{"formula": "CF2O adsorbed on Mo(110)", "xc": "RPBE//rev-vdW-DF2", "remark": "the same calculation in rev-vdW-DF2 missed its lab check on binding energies; some starts fell apart, so it may be short-lived", "adsorption Gibbs free energy ΔG_ads(T, p) at T = 200 °C and p = 10 Pa, harmonic approximation [eV]": 0.71, "adsorption Gibbs free energy ΔG_ads(T, p) at T = 300 °C and p = 10 Pa, harmonic approximation [eV]": 0.97, "adsorption Gibbs free energy ΔG_ads(T, p) at T = 400 °C and p = 10 Pa, harmonic approximation [eV]": 1.21}
{"formula": "monoclinic ZrO2", "sg": "P21/c", "case": "vacancy of O, charge +1, spin 1/2, on the O site with 3 Zr at a mean 2.09 Å, about C1 symmetry, nucleus: O with 4 Zr at 2.12 to 2.36 Å, 4.43 Å from the atom with the most spin", "xc": "r²SCAN on HSE06 geometries", "eQV_zz/h at the ¹⁷O nucleus [MHz]": -0.75, "spin density integrated over the atom's Voronoi cell [electrons]": 0.060}
{"formula": "bare TaC(100)", "xc": "r²SCAN+rVV10", "work function [eV]": 3.62}
{"formula": "isolated neutral Sn–Bi atom pair", "case": "lowest electronic state found, classical scattering by the repulsive part of the potential, Bi striking Sn at rest, by laboratory energy", "xc": "scalar-relativistic r²SCAN", "remark": "not checked against measurements", "nuclear stopping cross-section ε_n at an incident energy of 276 eV [eV Å²]": 764, "nuclear stopping cross-section ε_n at an incident energy of 828 eV [eV Å²]": 1520, "nuclear stopping cross-section ε_n at an incident energy of 2760 eV [eV Å²]": 2970, "nuclear stopping cross-section ε_n at an incident energy of 8281 eV [eV Å²]": 4960}